First-principles data

Task: estimate the r2SCAN+rVV10 result for the AlN(10-10) surface carrying 6.5 adsorbed hydrogen atoms per nm², with no adsorbates beforehand (0.93 nm² cell) (remark: from a provisional projection).
Answer: pre-modification mean ICOHP of the back bonds to Al that survive, at surface N that becomes bonded to 1 added H -6.81 eV and mean ICOHP of the intact N–Al back bonds after modification, for surface N bonded to 1 added H -5.44 eV